DFT results

Within r²SCAN, VNiPd (Pmmn) is found to have a site magnetic moment (max.) of 0.93 μ_B, a saturation magnetic polarisation Js of 0.00 T, a magnitude of the spin polarization at the Fermi level of 0.00 % and an E(lowest non-FM order) − E(FM) of -8 meV per magnetic atom. stannite Cu2CdGeS4 was studied in r²SCAN, where its formation energy from the elements equals -0.52 eV/atom. Within r²SCAN, Co21Al2B6 (Fm-3m) is found to have a bulk modulus B0 of 231 GPa. Na2GaIO6 (P21/c) was studied in NEVPT2, where its Cr³⁺ ⁴T2 band energy equals 1.66 eV and its Cr(III) ⁴T1(F) vertical excitation energy equals 2.59 eV. Zr4Te9 (R-3m) was studied in r2SCAN+rVV10, where its V/N equals 31.1 Å³ per atom. A (010) slab of KSn2I4Br (P2_1/c) was studied in r²SCAN, where its ionization potential equals 6.10 eV. SnTe8 (P3121) was studied in r2SCAN+rVV10, where its mass density equals 6.62 g/cm3, its decomposition energy (negative if stable) equals 67 meV atom⁻¹, its cohesive energy of the solid equals 2.61 eV/atom and its electronic density of states at the Fermi level N(EF) equals 0.47 per eV per atom. A (10-17) slab of Hf7B10N2 (P-6m2) was studied in PBEsol, where its surface energy per unit area equals 3.03 J m-2.